DFT results

At the r²SCAN level, cubic Laves phase Fe<sub>2</sub>Np shows a unscreened plasma energy of free electrons of 2.96 eV, a lowest plasmon of 10.29 eV, a sunlight absorbed by an opaque piece of 38 %, a daylight through a 10 nm film of 15 % and a mean interband ε2 from 800 to 2500 nm of 48.

At the r²SCAN level, orthorhombic AuMgRhZn (No. 47) shows an elastic constant (C44) of 84.6 GPa, an elastic constant (C55) of 73.1 GPa and an elastic constant (C66) of 89.2 GPa.